compound & space group & system & method & result \\
\hline
Ba$_5$Sr$_4$In$_4$ & I4/m, #87 & (110) slab, outermost layer Ba, subsurface In and, on the other side, outermost layer Sr, subsurface In & r²SCAN & average surface formation energy 0.47 J/m^2; mean surface stress (f$_{xx}$ + f$_{yy}$)/2 (tension positive) 0.1 N/m \\
NdPd2Si2 & I4/mmm & (101) surface, ending in Pd over Si and, on the other side, ending in Nd over Pd & r²SCAN & average surface formation energy 1.60 J/m^2; mean surface stress (f$_{xx}$ + f$_{yy}$)/2 (tension positive) 1.0 N/m \\
barium zirconate (BaZrO$_3$) & I4/mcm, #140 & (110) slab, outermost layer ZrO$_2$, subsurface BaO and, on the other side, outermost layer BaO, subsurface ZrO$_2$ & r²SCAN & average surface formation energy 1.17 J/m^2; energy of filled surface states above the top of the valence band 0.76 eV; mean surface stress (f$_{xx}$ + f$_{yy}$)/2 (tension positive) 1.6 N/m \\
HZO (HfZrO$_4$) & P2$_1$/c, #14 & (100) slab, outermost layer O, subsurface Zr and, on the other side, outermost layer O, subsurface Hf & r²SCAN & average surface formation energy 1.57 J/m^2; energy of filled surface states above the top of the valence band 0.21 eV; mean surface stress (f$_{xx}$ + f$_{yy}$)/2 (tension positive) 0.4 N/m \\
lanthanum diphosphide (LaP$_2$) & Cc, #9 & (110) slab, outermost layer half a layer of P, subsurface 2 P and, on the other side, outermost layer half a layer of P, subsurface P and LaP & r²SCAN & average surface formation energy 0.86 J/m^2; mean surface stress (f$_{xx}$ + f$_{yy}$)/2 (tension positive) 0.6 N/m \\
chalcopyrite BeSiP$_2$ & - & (101) slab, outermost layer half a layer of P, subsurface Be & r²SCAN & average surface formation energy 1.40 J/m^2; depth of empty surface states below the conduction band minimum 0.53 eV; mean surface stress (f$_{xx}$ + f$_{yy}$)/2 (tension positive) 3.1 N/m \\
ErPdTl & P-62m & (11-20) surface, ending in 2 Pd (out of 3 Pd) over Er and, on the other side, ending in Pd (out of 3 Pd) over 2 Tl & r²SCAN & average surface formation energy 1.21 J/m^2; mean surface stress (f$_{xx}$ + f$_{yy}$)/2 (tension positive) 0.9 N/m \\
Hg$_2$CdSe$_3$ & Cc, #9 & (110) slab, outermost layer Hg, subsurface Se, Hg, Se and Cd and, on the other side, outermost layer Se, subsurface Hg, Se, Hg, Se and Cd & r2SCAN+rVV10 & average surface formation energy 0.43 J/m^2; mean surface stress (f$_{xx}$ + f$_{yy}$)/2 (tension positive) 0.1 N/m \\
antiperovskite manganese copper nitride & Pm$\bar{3}$m, #221 & (111) slab, outermost layer Mn$_3$Cu, subsurface N and, on the other side, outermost layer N, subsurface Mn$_3$Cu & r²SCAN & average surface formation energy 1.94 J/m^2; mean surface stress (f$_{xx}$ + f$_{yy}$)/2 (tension positive) 0.5 N/m \\
La$_2$Ag$_3$InGa$_4$ & P$\bar{4}$m2, #115 & (001) slab, outermost layer half a layer of La, subsurface Ag and, on the other side, outermost layer half a layer of La, subsurface Ga & r²SCAN & average surface formation energy 1.30 J/m^2; mean surface stress (f$_{xx}$ + f$_{yy}$)/2 (tension positive) -0.1 N/m \\
LaPd$_5$ & P6/mmm, #191 & (10$\bar{1}$0) slab, outermost layer Pd, subsurface 2 Pd and, on the other side, outermost layer LaPd, subsurface Pd & r²SCAN & average surface formation energy 1.46 J/m^2; mean surface stress (f$_{xx}$ + f$_{yy}$)/2 (tension positive) 0.7 N/m \\
La6Ir3Au2 & C2/m & (001) surface, ending in 3 La over 3 Ir and, on the other side, ending in 2 Au over 3 La & r²SCAN & average surface formation energy 0.63 J/m^2; mean surface stress (f$_{xx}$ + f$_{yy}$)/2 (tension positive) 0.0 N/m \\
HgCd$_2$S$_3$ & Cc, #9 & (33$\bar{1}$) slab, outermost layer HgCd$_2$S$_3$, subsurface HgCd$_2$S$_3$ & r2SCAN+rVV10 & average surface formation energy 0.51 J/m^2; mean surface stress (f$_{xx}$ + f$_{yy}$)/2 (tension positive) 0.1 N/m \\
La$_2$Pt$_3$Al$_4$Si$_2$ & Cmmm, #65 & (001) slab, outermost layer Pt$_2$Al$_2$Si$_2$, subsurface La$_2$PtAl$_2$ and, on the other side, outermost layer La$_2$PtAl$_2$, subsurface Pt$_2$Al$_2$Si$_2$ & r²SCAN & average surface formation energy 1.52 J/m^2; mean surface stress (f$_{xx}$ + f$_{yy}$)/2 (tension positive) 0.9 N/m \\
Cu3Au-type VIr$_3$ & - & (100) slab, outermost layer 2 Ir, subsurface VIr and, on the other side, outermost layer VIr, subsurface 2 Ir & r²SCAN & average surface formation energy 3.44 J/m^2; mean surface stress (f$_{xx}$ + f$_{yy}$)/2 (tension positive) 2.8 N/m \\
Sc$_3$RhGa$_3$Ge$_2$ & P$\bar{6}$2m, #189 & (0001) slab, outermost layer Sc$_3$Rh, subsurface Ga$_3$Ge$_2$ and, on the other side, outermost layer Ga$_3$Ge$_2$, subsurface Sc$_3$Rh & r²SCAN & average surface formation energy 1.96 J/m^2; mean surface stress (f$_{xx}$ + f$_{yy}$)/2 (tension positive) 1.6 N/m \\
Mg3Ir & P63cm & (10-11) surface, ending in MgIr over 2 Mg and, on the other side, ending in Ir over 2 Mg & r²SCAN & average surface formation energy 1.26 J/m^2; mean surface stress (f$_{xx}$ + f$_{yy}$)/2 (tension positive) 0.7 N/m \\
Ba4AgZn3 & Pmm2 & (010) surface, ending in Ba2AgZn over Ba2Zn2 and, on the other side, ending in Ba2Zn2 over Ba2AgZn & r²SCAN & average surface formation energy 0.46 J/m^2; mean surface stress (f$_{xx}$ + f$_{yy}$)/2 (tension positive) 0.2 N/m \\
GdAg$_2$Si$_2$ & I4/mmm, #139 & (001) slab, outermost layer 2 Ag, subsurface Si and, on the other side, outermost layer Si, subsurface Gd & r²SCAN & average surface formation energy 1.31 J/m^2; mean surface stress (f$_{xx}$ + f$_{yy}$)/2 (tension positive) 1.3 N/m \\
La3NiWO6S3 & P63/m & (10-10) surface, ending in 2 O over La and, on the other side, ending in S over S and La & r²SCAN & average surface formation energy 1.10 J/m^2; mean surface stress (f$_{xx}$ + f$_{yy}$)/2 (tension positive) 0.3 N/m \\
chromium arsenide (CrAs) & P6$_3$/mmc, #194 & (0001) slab, outermost layer As, subsurface Cr and, on the other side, outermost layer Cr, subsurface As & r²SCAN & average surface formation energy 1.71 J/m^2; mean surface stress (f$_{xx}$ + f$_{yy}$)/2 (tension positive) -0.1 N/m \\
Sr$_2$SnGeTe$_4$ & P2/m, #10 & (10$\bar{1}$) slab, outermost layer SrGeTe$_2$, subsurface Te and, on the other side, outermost layer Te, subsurface SrSn & r2SCAN+rVV10 & average surface formation energy 0.35 J/m^2; mean surface stress (f$_{xx}$ + f$_{yy}$)/2 (tension positive) 0.2 N/m \\
SrZnBi2 & I4/mmm & (001) surface, ending in half a plane of Sr over Bi and, on the other side, ending in half a plane of Sr over 2 Bi & r2SCAN+rVV10 & average surface formation energy 0.77 J/m^2; mean surface stress (f$_{xx}$ + f$_{yy}$)/2 (tension positive) -0.4 N/m \\
MgPtAu2O4 & P2/m & (001) surface, ending in 2 O over MgPt and, on the other side, ending in 2 Au over 2 O & r²SCAN & average surface formation energy 1.49 J/m^2; mean surface stress (f$_{xx}$ + f$_{yy}$)/2 (tension positive) 1.5 N/m \\